Task: estimate the DFT-r2SCAN result for CaFeIn4 intermetallic in Pmma.
Answer: 3d-projected local density of states at the Fermi level per eV per calcium atom 0.19, 3d-projected local density of states at the Fermi level per eV per iron atom 0.72, 5s-projected local density of states at the Fermi level per eV per indium atom 0.046 and 5p-projected local density of states at the Fermi level per eV per indium atom 0.16

Q: What does DFT-r2SCAN give for LaY2Mg9 intermetallic in R-3m?
A: The 5d-projected local density of states at the Fermi level per eV per lanthanum atom is 1.49, the 4f-projected local density of states at the Fermi level per eV per lanthanum atom is 0.13 and the 4d-projected local density of states at the Fermi level per eV per yttrium atom is 2.04.

Task: estimate the DFT-r2SCAN result for NbRhZn2 intermetallic in Pmmn.
Answer: 4d-projected local density of states at the Fermi level per eV per niobium atom 0.65, 4d-projected local density of states at the Fermi level per eV per rhodium atom 0.19 and 3d-projected local density of states at the Fermi level per eV per zinc atom 0.010

Q: What does DFT-r2SCAN give for ScRuIrSn intermetallic in F-43m?
A: The 3d-projected local density of states at the Fermi level per eV per scandium atom is 0.034, the 4d-projected local density of states at the Fermi level per eV per ruthenium atom is 0.18, the 5d-projected local density of states at the Fermi level per eV per iridium atom is 0.12, the 5s-projected local density of states at the Fermi level per eV per tin atom is 0.00 and the 5p-projected local density of states at the Fermi level per eV per tin atom is 0.019.

Q: What does DFT-r2SCAN give for CaScGe2 (calcium scandium germanide) in Amm2?
A: The 3d-projected local density of states at the Fermi level per eV per calcium atom is 0.45, the 3d-projected local density of states at the Fermi level per eV per scandium atom is 1.11, the 4s-projected local density of states at the Fermi level per eV per germanium atom is 0.013 and the 4p-projected local density of states at the Fermi level per eV per germanium atom is 0.27.

Q: What does DFT-r2SCAN give for La6GaSn intermetallic in P4/mmm?
A: The 5d-projected local density of states at the Fermi level per eV per lanthanum atom is 1.22, the 4f-projected local density of states at the Fermi level per eV per lanthanum atom is 0.13, the 4s-projected local density of states at the Fermi level per eV per gallium atom is 0.012, the 4p-projected local density of states at the Fermi level per eV per gallium atom is 0.33, the 5s-projected local density of states at the Fermi level per eV per tin atom is 0.011 and the 5p-projected local density of states at the Fermi level per eV per tin atom is 0.20.

Task: estimate the DFT-r2SCAN result for CaPdGa11 intermetallic in C2/m.
Answer: 3d-projected local density of states at the Fermi level per eV per calcium atom 0.22, 4d-projected local density of states at the Fermi level per eV per palladium atom 0.17, 4s-projected local density of states at the Fermi level per eV per gallium atom 0.092 and 4p-projected local density of states at the Fermi level per eV per gallium atom 0.22

Q: What does DFT-r2SCAN give for Mg2HfIn3 intermetallic in Cmmm?
A: The 5d-projected local density of states at the Fermi level per eV per hafnium atom is 0.82, the 5s-projected local density of states at the Fermi level per eV per indium atom is 0.049 and the 5p-projected local density of states at the Fermi level per eV per indium atom is 0.23.

Task: estimate the DFT-r2SCAN result for Ti4WCo3 intermetallic in P4/mmm.
Answer: 3d-projected local density of states at the Fermi level per eV per titanium atom 0.63, 5d-projected local density of states at the Fermi level per eV per tungsten atom 0.85 and 3d-projected local density of states at the Fermi level per eV per cobalt atom 0.21

Task: estimate the DFT-r2SCAN result for LaIr3Ga4 intermetallic in P4/mmm.
Answer: 5d-projected local density of states at the Fermi level per eV per lanthanum atom 0.62, 4f-projected local density of states at the Fermi level per eV per lanthanum atom 0.093, 5d-projected local density of states at the Fermi level per eV per iridium atom 0.67, 4s-projected local density of states at the Fermi level per eV per gallium atom 0.047 and 4p-projected local density of states at the Fermi level per eV per gallium atom 0.36

Task: estimate the DFT-r2SCAN result for YPt4CuAl2 intermetallic in R-3m.
Answer: 4d-projected local density of states at the Fermi level per eV per yttrium atom 0.66, 5d-projected local density of states at the Fermi level per eV per platinum atom 0.22, 3d-projected local density of states at the Fermi level per eV per copper atom 0.15 and 3p-projected local density of states at the Fermi level per eV per aluminum atom 0.40

Q: What does DFT-r2SCAN give for CsHg intermetallic in P-1?
A: The 5d-projected local density of states at the Fermi level per eV per mercury atom is 0.003.

Task: estimate the r2SCAN+rVV10 result for CuTi2Te4 (copper titanium telluride) in Fd-3m.
Answer: 3d-projected local density of states at the Fermi level per eV per copper atom 0.053, 3d-projected local density of states at the Fermi level per eV per titanium atom 1.40, 5s-projected local density of states at the Fermi level per eV per tellurium atom 0.005 and 5p-projected local density of states at the Fermi level per eV per tellurium atom 0.11

Q: What does DFT-r2SCAN give for Eu2LuS3 (europium lutetium sulfide) in P-3m1?
A: The 5d-projected local density of states at the Fermi level per eV per europium atom is 0.29, the 4f-projected local density of states at the Fermi level per eV per europium atom is 0.21, the 5d-projected local density of states at the Fermi level per eV per lutetium atom is 0.56, the 4f-projected local density of states at the Fermi level per eV per lutetium atom is 0.001 and the 3p-projected local density of states at the Fermi level per eV per sulfur atom is 0.048.

Task: estimate the DFT-r2SCAN result for Ca2NiZn intermetallic in P2_1/m.
Answer: 3d-projected local density of states at the Fermi level per eV per calcium atom 0.44, 3d-projected local density of states at the Fermi level per eV per nickel atom 0.40 and 3d-projected local density of states at the Fermi level per eV per zinc atom 0.008

Q: What does DFT-r2SCAN give for Ag6Zn2Al intermetallic in C2/c?
A: The 4d-projected local density of states at the Fermi level per eV per silver atom is 0.040, the 3d-projected local density of states at the Fermi level per eV per zinc atom is 0.004 and the 3p-projected local density of states at the Fermi level per eV per aluminum atom is 0.41.